[ωB97X-D3(BJ)] gaseous WF2(NH2), name: amidodifluorotungsten (remark: a ground state's spin is unsure): net Hirshfeld charge on the W atom = 0.44 e, Hirshfeld partial charge on each fluorine atom = -0.20 e, total Hirshfeld charge of the coordinated NH2 group = -0.05 e, Hirshfeld spin density on W = 0.91, Hirshfeld ρ_s per F atom = 0.01, Hirshfeld spin density on the amido ligand = 0.07
[ωB97X-D3(BJ)] gaseous W(CO)4(PF3)⁺, doublet, cation of: tetracarbonyl(trifluorophosphine)tungsten: net Hirshfeld charge on the W atom = 0.26 e, lowest CO ligand charge (Hirshfeld) = 0.10 e, Hirshfeld charge of the most positive CO ligand = 0.14 e, net Hirshfeld charge of the PF3 fragment = 0.23 e, Hirshfeld spin density on W = 0.68, min. Hirshfeld spin pop., single carbonyl ligand = 0.04